[LDA] Zr3NO (R-3), neutral Zr vacancy, 30-atom cell, from the pure elements (remark: doubtful: it includes the strain energy of another functional's geometry): formation energy = 3.72 eV
[MACE-MPA-0 (machine-learned potential)] rhombohedral SnSiO3 (R-3), neutral O vacancy (VO), 30-atom cell, from the pure elements: formation energy = 4.97 eV
[HSE06] rhombohedral Mg2BeCdS4 (magnesium beryllium cadmium sulfide) (R3m), neutral Mg antisite on the Be site (MgBe) (site 1 of 2), 64-atom cell, from the pure elements: formation energy = -1.46 eV
[PET-OMat-S (machine-learned potential)] tetragonal Mg8LaAg4 intermetallic (I4/mmm), neutral La vacancy (VLa), 52-atom cell, from the pure elements: formation energy = 1.93 eV
[r²SCAN+D3(BJ)] rhombohedral Cd3HgZn3S7 (cadmium mercury zinc sulfide) (R3m), neutral Zn vacancy (VZn) (site 1 of 3), 42-atom cell, from the pure elements (remark: doubtful: it includes the strain energy of another functional's geometry): formation energy = 4.57 eV
[HSE06] trigonal Nb4MoCN4 (P3m1), neutral Nb vacancy (VNb) (site 1 of 4), 40-atom cell, from the pure elements (remark: doubtful: it includes the strain energy of another functional's geometry): formation energy = 4.85 eV
[MACE-MPA-0 (machine-learned potential)] orthorhombic NbMoSn2S8 (niobium molybdenum tin sulfide) (Pmm2), neutral S vacancy (VS) (next to 1 Nb and 2 Sn), 24-atom cell, from the pure elements (remark: doubtful: it includes the strain energy of another functional's geometry): formation energy = 0.27 eV
[PBEsol] rhombohedral CaCuZnAl intermetallic (R3m), neutral Zn vacancy (VZn), 32-atom cell, from the pure elements: formation energy = 0.89 eV